At the SOGGA level, monoclinic Mn$_2$Fe(001) surface (C2/m) (11.2 Å slab) (remark: doubtful: it includes the strain energy of another functional's geometry) shows a specific surface energy of 3.73 J m-2.